r2SCAN run on amorphous In-Ga-Zn-O (In:Ga:Zn = 5:1:6), In atom (bonded to 5 O; 3.17 Å from the defect) at interstitial H (charge -1; as a hydroxyl; nearest metals Zn at 2.2 Å, Zn at 2.4 Å, In at 2.5 Å, Zn at 2.7 Å and In at 2.7 Å) (remark: such values missed their lab check, which had only other elements; a learned potential made the glass; it may ionize in a larger cell; metals trap two of the electrons, and in HSE06 such forms are almost never as stable as charge +1) finished: C_Q(¹¹⁵In) = -232 MHz, electric field gradient asymmetry parameter = 0.81
r2SCAN with semicore states run on amorphous In-Zn oxide (In:Zn = 1:1), In atom (bonded to 5 O at 2.09 to 2.38 Å), defect-free, quenched sample 7 (remark: such values missed their lab check, which had only other elements; a learned potential made the glass) finished: C_Q(¹¹⁵In) = -222 MHz
HSE06 on r2SCAN geometries run on a-In-Zn-O (cation ratio In:Zn = 2:1), In atom (bonded to 6 O; 3.76 Å from the defect) at an O vacancy (charge 0; the missing O was bonded to 3 In; nearest metals In at 1.7 Å, In at 2.3 Å, In at 2.5 Å, In at 3.0 Å and In at 3.2 Å) (remark: such values missed their lab check, which had only other elements; a learned potential made the glass; the structure isn't a minimum in HSE06) finished: C_Q(¹¹⁵In) = 148 MHz
LAK on r2SCAN geometries run on amorphous In-Ga-Zn-O (In:Ga:Zn = 3:2:1), In atom (neighbours O at 2.00, 2.03, 2.11 and 2.14 Å; nearest metal In at 3.24 Å; 3.63 Å from the defect) at interstitial H (charge +1; as a hydroxyl; nearest metals Ga at 2.4 Å, Zn at 2.5 Å, Ga at 2.8 Å, Zn at 2.9 Å and Ga at 3.1 Å) (remark: such values missed their lab check, which had only other elements; a learned potential made the glass; the sign means little, as η is near 1) finished: C_Q(¹¹⁵In) = 403 MHz, electric field gradient asymmetry parameter = 0.99
LAK on r2SCAN geometries run on amorphous In-Ga-Zn oxide (In:Ga:Zn = 2:1:3), In atom (bonded to 6 O at 2.13 to 2.41 Å), defect-free, quenched sample 6 (remark: such values missed their lab check, which had only other elements; a learned potential made the glass) finished: C_Q(¹¹⁵In) = 206 MHz
LAK on r2SCAN geometries run on amorphous In-Ga-Zn-O (In:Ga:Zn = 4:1:1), In atom (bonded to 6 O; 3.37 Å from the defect) at an O vacancy holding one H (charge -1; as H on metal; the missing O was bonded to 3 In; nearest metals In at 1.4 Å, In at 2.2 Å, In at 2.6 Å, In at 3.6 Å and Ga at 3.8 Å) (remark: such values missed their lab check, which had only other elements; a learned potential made the glass; metals trap two of the electrons, and in HSE06 such forms are almost never as stable as charge +1; includes a lasting rearrangement of the glass) finished: C_Q(¹¹⁵In) = -159 MHz
LAK on r2SCAN geometries run on glassy In2O3, In atom (bonded to 5 O at 2.06 to 2.26 Å), quenched, defect-free, sample ID 6 (remark: such values missed their lab check, which had only other elements; a learned potential made the glass) finished: C_Q(¹¹⁵In) = 90 MHz
r2SCAN with semicore states run on amorphous In-Ga-Zn-O (In:Ga:Zn = 1:2:1), In atom (bonded to 6 O at 2.06 to 2.59 Å), quenched, defect-free, sample ID 8 (remark: such values missed their lab check, which had only other elements; a learned potential made the glass) finished: C_Q(¹¹⁵In) = 228 MHz
LAK on r2SCAN geometries run on amorphous In-Ga oxide (In:Ga = 3:1), In atom (bonded to 5 O; 3.69 Å from the defect) at an O vacancy (charge 0; the missing O was bonded to 4 In; nearest metals In at 1.5 Å, In at 2.2 Å, In at 2.2 Å, In at 2.5 Å and In at 3.7 Å) (remark: such values missed their lab check, which had only other elements; a learned potential made the glass; the sign means little, as η is near 1) finished: C_Q(¹¹⁵In) = 272 MHz
r2SCAN run on amorphous In-Ga-Zn-O (In:Ga:Zn = 10:1:1), In atom (bonded to 6 O; to 5 O without the defect; 2.03 Å from the defect) at an O vacancy (charge +2; the missing O was bonded to 4 In; nearest metals In at 2.0 Å, In at 2.2 Å, In at 2.3 Å, In at 2.3 Å and Ga at 3.4 Å) (remark: such values missed their lab check, which had only other elements; a learned potential made the glass) finished: C_Q(¹¹⁵In) = -116 MHz, electric field gradient asymmetry parameter = 0.48
LAK on r2SCAN geometries run on amorphous In-Ga-Zn-O (In:Ga:Zn = 3:1:1), In atom (bonded to 6 O at 2.11 to 2.25 Å), quenched, defect-free, sample ID 8 (remark: such values missed their lab check, which had only other elements; a learned potential made the glass) finished: C_Q(¹¹⁵In) = -118 MHz
HSE06 on r2SCAN geometries run on a-In-Ga-O (cation ratio In:Ga = 2:1), In atom (bonded to 4 O and 1 H; to 5 O without the defect; 1.95 Å from the defect) at an O vacancy holding two H (charge 0; as two H on metals; the missing O was bonded to 2 In and 2 Ga; nearest metals Ga at 2.0 Å, Ga at 2.0 Å, In at 2.6 Å, In at 2.6 Å and Ga at 3.5 Å) (remark: such values missed their lab check, which had only other elements; a learned potential made the glass) finished: C_Q(¹¹⁵In) = -285 MHz